At the r²SCAN level, the Pt-F pair (Pt_Si–Fᵢ) in Si (elemental silicon) (charge -1, C1 but nearly Cs symmetry, atom: the defect's F, with 1 Si as neighbours) (remark: further local modes may be missing) shows an on-site force constant along the stiffest axis (all other atoms fixed) of 25.6 eV/Å², an on-site force constant along the intermediate principal axis (all other atoms fixed) of 2.75 eV/Å² and an on-site IFC (softest axis, other atoms fixed) of 1.16 eV/Å².